Al6P5As in C222 was studied in DFT (r2SCAN), where its hole effective mass (harmonic mean over directions) equals 0.347 mₑ.
Within PET-OMAD-S (machine-learned potential), ordered In0.8Al0.2As in I-4m2 is found to have a softest optical mode frequency at q = 0 (negative if unstable) of 42.55 cm⁻¹.
HfZr2TiO8 in I-42m (-1% biaxial strain in the (001) plane) was studied in r2SCAN+D3(BJ), where its atomic volume equals 10.8 Å3/atom.
RuAsP in Pmn21 was studied in DFT (PBEsol), where its softest optical mode frequency at q = 0 (negative if unstable) equals 134.2 cm⁻¹.
K4SiGeP4 in I222 (+2% uniaxial strain along [001]) was studied in DFT (r2SCAN), where its calculated minimum direct energy gap equals 1.752 eV.
Within DFT (PBEsol), MnIrCoPb in F-43m (at 12 GPa) is found to have a softest optical mode frequency at q = 0 (negative if unstable) of 168.9 cm⁻¹.
Within DFT (r2SCAN), PdCuSc2 in Fm-3m is found to have an elastic constant C44 of 44.51 GPa, a VRH Poisson's ratio of 0.336, a longitudinal wave speed cL in a polycrystal of 5.090 km s⁻¹, a transverse elastic wave velocity in the polycrystal of 2.532 km s⁻¹ and a Debye temperature from elastic constants of 325.5 K.
Ba2AlVO6 in Fm-3m was studied in PBE0-1/3, where its calculated bandgap energy equals 4.11 eV.
Co2Fe in C2/c (+1.2% uniaxial strain along [010]) was studied in EAM (force field), where its softest optical mode frequency at q = 0 (negative if unstable) equals 119.2 cm⁻¹.
Within DFT (r2SCAN), SrZrSO6 in P312 is found to have a calculated minimum direct energy gap of 2.896 eV.
TaCo2As2 in P-3m1 was studied in DFT (PBEsol) (remark: without LO-TO splitting), where its maximum zone-center phonon frequency (no LO-TO splitting) equals 324 cm⁻¹.
Au2In2Sb in P-3m1 was studied in DFT (PBEsol), where its atomic volume equals 23.5 Å3/atom.
CuHg3Al8 in Pm-3m was studied in PET-OMat-S (machine-learned potential), where its transverse elastic wave velocity in the polycrystal equals 1.911 km s⁻¹ and its Debye temperature from elastic constants equals 237.6 K.
NbPd2 in Immm (at 6 GPa) was studied in hybrid DFT (HSE06), where its atomic volume equals 15.0 Å3/atom.
Within DFT (r2SCAN), trigonal BaSi2 in P-3m1 (at 6 GPa) is found to have a relative change in volume ΔV/V0 of -8.983 %.
InGa4PAs4 in R3m (+1.5% biaxial strain in the (0001) plane, other dimensions held) was studied in DFT (PBEsol), where its softest optical mode frequency at q = 0 (negative if unstable) equals 37.94 cm⁻¹.
Within r2SCAN+D3(BJ)+SOC, VNb2CN2 in I4/mmm is found to have a DOS within ~0.2 eV of EF of 0.496 states/eV per atom.
calcium oxide (CaO) (+1.6% uniaxial strain along [110]) was studied in DFT (LDA), where its softest optical mode frequency at q = 0 (negative if unstable) equals 274.4 cm⁻¹, its mean high-frequency relative permittivity equals 3.875 and its static refractive index n(0) averaged over directions equals 1.969. Experimentally, unstrained CaO (Fm-3m) has a refractive index of 1.83 (at 589.3 nm, 293 K). Experimentally, unstrained CaO (NaCl type, Fm-3m) has an electronic permittivity of 3.28.
Within DFT (PBEsol), LiZn2GaS4 in I-42m (at 10 GPa) is found to have an atomic volume of 17.1 Å3/atom.
LaOsSi3 in I4mm was studied in hybrid DFT (HSE06), where its softest optical mode frequency at q = 0 (negative if unstable) equals 126.0 cm⁻¹.
Hf5Ag in P4/mmm was studied in MS2, where its calculated bandgap energy equals 0.00 eV.
LaBiFeAlO6 in R3 was studied in DFT (r2SCAN) (remark: not the ground state; doubtful), where its hole effective mass (harmonic mean over directions) equals 2.852 mₑ.
Within DFT (LDA), TiNbGe2As2 in P4mm is found to have a formation energy of -0.61 eV/atom.
Ag2Au in I4/mmm (+3% biaxial strain in the (001) plane, other dimensions held) was studied in SCAN, where its DOS within ~0.2 eV of EF equals 0.272 states/eV per atom, its average Fermi velocity equals 11.94 10⁵ m/s, its total energy per atom referenced to zero strain equals 21.64 meV per atom and its average in-plane normal stress (+ tensile, − compressive) equals 6.387 GPa.
AgMgCuSe2 in P2/c was studied in DFT (PBEsol), where its formation energy equals -0.42 eV/atom.
Within DFT (r2SCAN), Sc6AsP2S3 in C2/m is found to have an atomic volume of 18.6 Å3/atom.
Within optB88-vdW, HfNbSn in Fmm2 is found to have a calculated bandgap energy of 0.00 eV.
Within DFT (PBEsol), LaRhSi in P4/nmm (on the lattice of CaRhSi) (remark: without LO-TO splitting) is found to have a maximum zone-center phonon frequency (no LO-TO splitting) of 352 cm⁻¹.
Within r2SCAN+D3(BJ), Au2AsPO8 in C2 is found to have an atomic volume of 14.2 Å3/atom.
Ta3Si in I4/mmm was studied in vdW-DF-cx (remark: doubtful), where its average Fermi velocity equals 3.069 10⁵ m/s.
Within OFR2, MgGa2Ge in P4/mmm (remark: doubtful: it relaxed to a cell whose proportions differ from the given one's by over 8%) is found to have an atomic volume of 17.8 Å3/atom.
BaMnO2 in Cmcm was studied in hybrid DFT (HSE06), where its formation energy equals -2.11 eV/atom.